Computed values

- H4MnO2BrCl (Cm), [010] axis strained by +1.5%, remaining dimensions unchanged: PBE (remark: doubtful) hole mass (harmonic mean over directions) 2.057 m_e
- hexagonal yttrium orthoaluminate (P6_3/mmc): r2SCAN hole mass (harmonic mean over directions) 1.222 m_e
- WMo3O12 (Pm), (001)-plane biaxial strain: -0.5%: rev-vdW-DF2 hole mass (harmonic mean over directions) 1.801 m_e, energy relative to the unstrained cell 0.582 meV/atom, mean in-plane stress, positive in tension -1.359 GPa
- TiPt2S2Se4, sheet, -2% uniaxial strain along a shortest lattice vector: r2SCAN hole mass (harmonic mean over directions) 0.292 m_e, energy relative to the unstrained cell 3.837 meV/atom, uniaxial stress, positive in tension -1.628 N/m
- YAl2InN4 (Pmm2): PBE hole mass (harmonic mean over directions) 0.335 m_e
- MgZnSn2O6 (R3): PW91 hole mass (harmonic mean over directions) 2.029 m_e
- Sc2GeSiO7 (Cm): LDA (remark: doubtful) hole mass (harmonic mean over directions) 2.961 m_e
- high quartz (silica): SCAN (remark: doubtful) hole mass (harmonic mean over directions) 2.735 m_e